According to r²SCAN+U+rVV10, KMoH2Br8 (P-1) has a shortest H–Br bond length of 1.46 Å, a shortest Mo–Br bond length of 2.50 Å and a shortest K–Br bond length of 3.28 Å.
At the r2SCAN level, CaRh3Sn2 (P6/mmm) shows a N(EF) of 0.41 per eV per atom.
At the r²SCAN with spin–orbit coupling level, C12H11Br2NO2 (P-1) shows a spin-orbit-induced spin splitting in the valence band of 0.00 meV, a coefficient α of the SOC-induced valence-band spin splitting of 0.00 eV Å, a spin splitting ΔCB of 0.00 meV and a conduction band spin splitting parameter αc of 0.00 eV Å.
At the r²SCAN+U level, W17O47 (P2/m) shows a log-log slope of magnetic moment versus volume of -0.04 and a B of 174 GPa.
At the r²SCAN+rVV10 level, ordered Cs0.25K0.25Na0.5I (P2/m) shows an average Bader volume per Cs atom of 39.2 Å³, an average Bader volume per K atom of 24.0 Å³, an average Bader volume per Na atom of 10.8 Å³ and an average Bader volume per I atom of 59.9 Å³.
According to r²SCAN+rVV10, Zn3TeSe2 (Cc) has an average electron effective mass of 0.13 m₀.
At the r2SCAN level, Ca2Rh2In (C2/c) shows a stiffness coefficient c46 of 3.2 GPa.
According to r²SCAN+rVV10, K5AuBr4 (C2/m) has an average QTAIM charge of K of 0.83 e, an average QTAIM charge of Au of -0.80 e and an average QTAIM charge of Br of -0.84 e.